First-principles data

rev-vdW-DF2//r2SCAN+rVV10 gives the reaction C2H3O2* + H2O → AcOH + OH* at a full inhibitor layer of acetic acid (bound by AcOH + OH* → C2H3O2* + H2O; 3.8 per nm²) on OH-terminated disordered RuO2 layer on Ru(0001) at 3.8 OH/nm², modelling native ruthenium oxide (1.57 nm² periodic slab model) (remark: r2SCAN+rVV10 missed its lab check on layers' densities and losses; a structure isn't fully relaxed; its electronic state is in doubt; one patch of a glass that a learned potential made; other bonds change too) a ΔE, separated reactants → adsorbed products of -0.02 eV and a byproduct desorption energy, E_des of 0.85 eV.

transition-state theory on optB88-vdW//r2SCAN+rVV10 predicts that the reaction [C8H20NSi]* + Hf(NMe2)4 → NMe2* + [C8H20NSi]Hf(NMe2)3* (Hf(NMe2)4 = tetrakis(dimethylamido)hafnium) at a full inhibitor layer of butyl(dimethylamino)dimethylsilane (bound by SiMe2(nBu)(NMe2) → SiC8H20N* + ½ H2; 1.9 per nm²), less one molecule per cell, on clean (0001) surface of ruthenium (1.57 nm² supercell, gas pressure 10 Pa) (remark: not checked against measurements; from a constrained structure, not a true saddle; the product can fall back, so it assumes a further step that takes 1 s; with estimated vibrations) has a log10 of the site-normalised net rate (s⁻¹) at 150 °C, parallel reactions not considered of -16.8, a log10 of the site-normalised net rate (s⁻¹) at 250 °C, parallel reactions not considered of -13.8 and a log10 of the site-normalised net rate (s⁻¹) at 350 °C, parallel reactions not considered of -14.2.

ωB97M-V//r2SCAN+rVV10 predicts that tricarbonyl(trimethylenemethane)ruthenium adsorbed on a full inhibitor layer of (dimethylamino)trimethylsilane (bound by SiMe3(NMe2) + H* → SiC3H9* + C2H7N; 2.5 per nm²) on hydroxylated α-cristobalite SiO2(101) (4.9 single silanols/nm²) (1.63 nm² periodic slab model) (remark: not checked against measurements) has an energy change on adsorption of the intact molecule (negative if bound) of -0.52 eV.

transition-state theory on ωB97M-V//r2SCAN+rVV10 gives the reaction [C6H5O]* + Ru(EtCp)2 → EtCp* + [C6H5O]Ru(EtCp) (Ru(EtCp)2 = bis(ethylcyclopentadienyl)ruthenium) at a full inhibitor layer of phenol (bound by phenol → C6H5O* + H*; 1.7 per nm²), less one molecule per cell, on amorphous Si3N4 with 4.3 NH2 and 4.3 NH per nm² (1.16 nm² cell, gas at 10 Pa) (remark: not checked against measurements; from a constrained structure, not a true saddle; its edge-sharing tetrahedra may be unusually reactive; one patch of a glass that a learned potential made; the final products' energy is unknown; the slab has a lower form; with estimated vibrations) a log10 of the site-normalised net rate (s⁻¹) at 150 °C, parallel reactions not considered of -55.4, a log10 of the site-normalised net rate (s⁻¹) at 250 °C, parallel reactions not considered of -44.4 and a log10 of the site-normalised net rate (s⁻¹) at 350 °C, parallel reactions not considered of -37.5.

transition-state theory on r2SCAN+rVV10 gives the reaction GaMe3 → GaMe2* + Me* (GaMe3 = trimethylgallium) at a full inhibitor layer of butanethiol (bound by BuSH → C4H9S* + ½ H2; 5.6 per nm²), less one molecule per cell, on TiN (100), bare (1.78 nm² supercell, gas pressure 10 Pa) (remark: not checked against measurements; from a constrained structure, not a true saddle; the inhibitors move aside, over an unknown barrier; the reference layer relaxed to a lower form; with estimated vibrations) a base-10 logarithm of the Arrhenius A factor for reaction from the adsorbed precursor state in s⁻¹ at 250 °C of 10.6 and a log10 of the first-order rate constant for reaction of the adsorbed species, in s⁻¹, at 250 °C of 1.4.

transition-state theory on rev-vdW-DF2//r2SCAN+rVV10 predicts that the reaction [C2H4S2]H* + Ru(EtCp)2 → [C2H4S2]Ru(EtCp)* + EtCpH (Ru(EtCp)2 = bis(ethylcyclopentadienyl)ruthenium) at a full inhibitor layer of 1,2-ethanedithiol (bound by ethanedithiol → C2H5S2* + ½ H2; 6.1 per nm²) on clean (111) surface of copper (1.48 nm² supercell, gas pressure 10 Pa) (remark: not checked against measurements; with estimated vibrations) has an Arrhenius activation energy Ea with the adsorbed state as initial state, T = 250 °C of 1.46 eV, a log10 of the first-order rate constant for reaction of the adsorbed species, in s⁻¹, at 250 °C of -0.2, a decadic logarithm of the reverse reaction rate constant, k in s⁻¹, at 250 °C of 1.9, an Ea,des of the gaseous product at 250 °C (Arrhenius) of 1.45 eV, a log10 k in s⁻¹ for the product desorption step at 250 °C of 3.7 and a base-10 logarithm of the reactive sticking coefficient, 250 °C of -13.3.

transition-state theory on optB88-vdW//r2SCAN+rVV10 predicts that the reaction O-H* + MoO2Cl2 → O-MoO2Cl* + HCl at a full inhibitor layer of pinacolborane (bound by HBpin + H* → BC6H12O2* + H2; 2.7 per nm²), less one molecule per cell, on amorphous Al2O3 with 7.2 OH per nm² (1.11 nm² cell, gas at 10 Pa) (remark: not checked against measurements; one patch of a glass that a learned potential made; other bonds change too; the slab has a lower form; with estimated vibrations) has a decadic logarithm of the reverse reaction rate constant, k in s⁻¹, at 400 °C of 5.1, an Ea,des of the gaseous product at 400 °C (Arrhenius) of 0.77 eV and a log10 k in s⁻¹ for the product desorption step at 400 °C of 10.3.

rev-vdW-DF2//r2SCAN+rVV10 predicts that tetrakis(dimethylamido)hafnium adsorbed on a full inhibitor layer of imidazole (bound by imidazole → C3H3N2* + ½ H2; 6.1 per nm²), less one molecule per cell, on clean (110) surface of tungsten (1.48 nm² periodic slab model) (remark: not checked against measurements; the inhibitors move aside, over an unknown barrier) has an energy change on adsorption of the intact molecule (negative if bound) of -1.02 eV.